Simulation summary

| Compound | Case | Method | Remark | Result |
|---|---|---|---|---|
| a-In–Ga–Zn–O with cation ratio In:Ga:Zn = 1:1:2 | O atom (neighbours In at 2.11 Å (which has 4 O), Zn at 2.18 Å (4 O), Zn at 2.23 Å (5 O), In at 2.28 Å (5 O); 2.64 Å from the defect) at an O vacancy (charge +1; the missing O was bonded to 2 In and 1 Ga; nearest metals Ga at 1.8 Å, In at 2.2 Å, In at 2.2 Å, Ga at 3.3 Å and Ga at 3.5 Å) | r2SCAN meta-GGA | a learned potential made the glass; it may ionize in a larger cell; this form is never the stable one in HSE06 | net s spin on the atom (in its PAW sphere) 0.007 electrons; net p spin on the atom (in its PAW sphere) 0.048 electrons |
| non-crystalline InGaZnO4 | H atom (neighbours Zn at 1.85 Å (which has 4 O); nearest O at 2.37 and 2.59 Å) with the most spin in its sphere at interstitial H (charge 0; as H on metal; nearest metals Zn at 1.9 Å, In at 2.7 Å, Ga at 2.9 Å, Ga at 3.2 Å and In at 3.2 Å) | HSE06 on r2SCAN geometries | a learned potential made the glass; the structure isn't a minimum in HSE06; this form is never the stable one in HSE06 | net s spin on the atom (in its PAW sphere) 0.305 electrons |
| a-In–Ga–Zn–O with cation ratio In:Ga:Zn = 1:3:6 | Zn atom (neighbours O at 2.00, 2.02, 2.03, 2.10 and 2.29 Å; H at 1.79 Å; nearest metal Ga at 2.87 Å; 1.79 Å from the defect) at interstitial H (charge 0; as H on metal; nearest metals Zn at 1.8 Å, Ga at 2.8 Å, Zn at 2.9 Å, Zn at 3.0 Å and Zn at 3.2 Å) | r2SCAN meta-GGA | a learned potential made the glass; the structure isn't a minimum in HSE06; this form is never the stable one in HSE06 | net s spin on the atom (in its PAW sphere) -0.003 electrons; net p spin on the atom (in its PAW sphere) 0.017 electrons; net d spin on the atom (in its PAW sphere) 0.071 electrons |
| a-In–Ga–Zn–O with cation ratio In:Ga:Zn = 1:2:1 | O atom (neighbours Ga at 1.82 Å (which has 3 O), Ga at 1.91 Å (5 O), Zn at 1.94 Å (4 O); 3.12 Å from the defect) at an O vacancy (charge +1; the missing O was bonded to 1 In, 1 Ga and 1 Zn; nearest metals Ga at 1.9 Å, Zn at 2.3 Å, In at 2.5 Å, Ga at 3.2 Å and Zn at 3.2 Å) | HSE06 on r2SCAN geometries | a learned potential made the glass; this form is never the stable one in HSE06 | net s spin on the atom (in its PAW sphere) 0.008 electrons; net p spin on the atom (in its PAW sphere) 0.038 electrons |
| amorphous In-Ga-Zn oxide (In:Ga:Zn = 2:1:2) | In atom (neighbours O at 2.11, 2.14, 2.15 and 2.30 Å; nearest metal Ga at 2.97 Å; 1.7 Å from the defect) with the most spin in its sphere at an O vacancy (charge +1; the missing O was bonded to 2 In and 1 Ga; nearest metals In at 1.7 Å, In at 2.1 Å, Ga at 2.1 Å, Ga at 3.2 Å and Zn at 3.4 Å) | LAK on r2SCAN geometries | a learned potential made the glass; it may ionize in a larger cell; this form is never the stable one in HSE06 | net s spin on the atom (in its PAW sphere) 0.085 electrons; net p spin on the atom (in its PAW sphere) 0.064 electrons; net d spin on the atom (in its PAW sphere) 0.007 electrons |
| amorphous GaZnO_x (Ga/Zn = 1/5) | Ga atom (neighbours O at 1.85, 1.85 and 1.89 Å; nearest metal Zn at 2.61 Å; 2.51 Å from the defect) with the most spin in its sphere at an O vacancy holding one H (charge 0; as H on metal; the missing O was bonded to 2 Ga and 1 Zn; nearest metals Ga at 1.9 Å, Ga at 2.0 Å, Ga at 2.5 Å, Zn at 2.5 Å and Zn at 3.1 Å) | r2SCAN meta-GGA | a learned potential made the glass; this form is never the stable one in HSE06 | net s spin on the atom (in its PAW sphere) 0.091 electrons; net p spin on the atom (in its PAW sphere) 0.107 electrons; net d spin on the atom (in its PAW sphere) 0.006 electrons |
| a-In–Ga–Zn–O with cation ratio In:Ga:Zn = 2:1:3 | H atom (neighbours Zn at 1.61 Å (which has 3 O), Zn at 1.74 Å (4 O), Zn at 1.88 Å (4 O); nearest O at 2.17 and 2.47 Å) at interstitial H (charge 0; as H on metal; nearest metals Zn at 1.6 Å, Zn at 1.7 Å, Zn at 1.9 Å, Zn at 3.2 Å and Zn at 3.2 Å) | r2SCAN meta-GGA | a learned potential made the glass; the structure isn't a minimum in HSE06; this form is never the stable one in HSE06 | net s spin on the atom (in its PAW sphere) 0.110 electrons |
| non-crystalline Ga2O3 | Ga atom (neighbours O at 1.78, 1.88 and 1.93 Å; nearest metal Ga at 2.97 Å; 1.7 Å from the defect) with the most spin in its sphere at an O vacancy (charge +1; the missing O was bonded to 4 Ga; nearest metals Ga at 1.7 Å, Ga at 2.1 Å, Ga at 2.2 Å, Ga at 2.3 Å and Ga at 3.3 Å) | LAK on r2SCAN geometries | a learned potential made the glass; this form is never the stable one in HSE06 | net s spin on the atom (in its PAW sphere) 0.140 electrons; net p spin on the atom (in its PAW sphere) 0.124 electrons; net d spin on the atom (in its PAW sphere) 0.001 electrons |
| amorphous GaZnO_x (Ga/Zn = 1/1) | O atom (neighbours Ga at 1.81 Å (which has 4 O), Ga at 1.84 Å (3 O), Zn at 2.03 Å (5 O); 3.06 Å from the defect) at an O vacancy holding one H (charge 0; as H on metal; the missing O was bonded to 2 Ga and 1 Zn; nearest metals Ga at 1.8 Å, Ga at 2.0 Å, Zn at 2.4 Å, Ga at 3.6 Å and Ga at 3.7 Å) | HSE06 on r2SCAN geometries | a learned potential made the glass; this form is never the stable one in HSE06 | net s spin on the atom (in its PAW sphere) 0.005 electrons; net p spin on the atom (in its PAW sphere) 0.052 electrons |
| amorphous InZnO_x (In/Zn = 1/2) | In atom (neighbours O at 2.13, 2.14, 2.14, 2.21, 2.21 and 2.51 Å; nearest metal Zn at 3.14 Å; 4.32 Å from the defect) at interstitial H (charge 0; as H on metal; nearest metals Zn at 1.7 Å, Zn at 1.8 Å, Zn at 2.9 Å, In at 3.1 Å and Zn at 3.2 Å) | HSE06 on r2SCAN geometries | a learned potential made the glass; this form is never the stable one in HSE06 | net s spin on the atom (in its PAW sphere) -0.002 electrons; net p spin on the atom (in its PAW sphere) -0.001 electrons; net d spin on the atom (in its PAW sphere) 0.000 electrons |
| a-In–Ga–Zn–O with cation ratio In:Ga:Zn = 2:1:1 | Zn atom (neighbours O at 1.93, 1.96, 2.02 and 2.19 Å; nearest metal In at 2.96 Å; 2.16 Å from the defect) at an O vacancy (charge +1; the missing O was bonded to 3 In and 1 Zn; nearest metals In at 2.1 Å, Zn at 2.2 Å, In at 2.2 Å, In at 2.6 Å and Ga at 3.3 Å) | r2SCAN meta-GGA | a learned potential made the glass; it may ionize in a larger cell; this form is never the stable one in HSE06 | net s spin on the atom (in its PAW sphere) 0.009 electrons; net p spin on the atom (in its PAW sphere) 0.004 electrons; net d spin on the atom (in its PAW sphere) 0.004 electrons |
| a-In–Ga–Zn–O with cation ratio In:Ga:Zn = 1:3:2 | In atom (neighbours O at 2.08, 2.09, 2.10, 2.18 and 2.31 Å; nearest metal Ga at 3.04 Å; 2.56 Å from the defect) at an O vacancy (charge +1; the missing O was bonded to 1 In, 1 Ga and 1 Zn; nearest metals Zn at 1.7 Å, Ga at 1.9 Å, In at 2.6 Å, Ga at 3.0 Å and Ga at 3.0 Å) | HSE06 on r2SCAN geometries | a learned potential made the glass; this form is never the stable one in HSE06 | net s spin on the atom (in its PAW sphere) 0.002 electrons; net p spin on the atom (in its PAW sphere) 0.001 electrons; net d spin on the atom (in its PAW sphere) 0.000 electrons |
| amorphous GaZnO_x (Ga/Zn = 2/1) | Ga atom (neighbours O at 1.82, 1.85, 1.89 and 1.96 Å; nearest metal Zn at 2.87 Å; 1.78 Å from the defect) at an O vacancy (charge +1; the missing O was bonded to 3 Ga; nearest metals Ga at 1.6 Å, Ga at 1.8 Å, Ga at 1.9 Å, Ga at 3.3 Å and Zn at 3.5 Å) | LAK on r2SCAN geometries | a learned potential made the glass; it may ionize in a larger cell; this form is never the stable one in HSE06 | net s spin on the atom (in its PAW sphere) 0.006 electrons; net p spin on the atom (in its PAW sphere) 0.000 electrons; net d spin on the atom (in its PAW sphere) 0.001 electrons |
| a-In–Ga–Zn–O with cation ratio In:Ga:Zn = 2:3:1 | Ga atom (neighbours O at 1.83, 1.83 and 1.94 Å; nearest metal Ga at 2.75 Å; 1.85 Å from the defect) with the most spin in its sphere at an O vacancy (charge +1; the missing O was bonded to 2 Ga and 1 Zn; nearest metals Ga at 1.8 Å, Ga at 1.8 Å, Zn at 2.7 Å, Ga at 3.5 Å and Zn at 3.5 Å) | HSE06 on r2SCAN geometries | a learned potential made the glass; this form is never the stable one in HSE06 | net s spin on the atom (in its PAW sphere) 0.046 electrons; net p spin on the atom (in its PAW sphere) 0.093 electrons; net d spin on the atom (in its PAW sphere) 0.017 electrons |
| amorphous In-Ga oxide (In:Ga = 3:1) | O atom (neighbours Ga at 1.84 Å (which has 4 O), In at 2.17 Å (5 O), In at 2.25 Å (5 O), In at 2.42 Å (5 O); 3.09 Å from the defect) at an O vacancy (charge +1; the missing O was bonded to 4 In; nearest metals In at 2.0 Å, In at 2.2 Å, In at 2.3 Å, In at 3.0 Å and Ga at 3.2 Å) | r2SCAN meta-GGA | a learned potential made the glass; it may ionize in a larger cell; this form is never the stable one in HSE06 | net s spin on the atom (in its PAW sphere) 0.009 electrons; net p spin on the atom (in its PAW sphere) 0.045 electrons |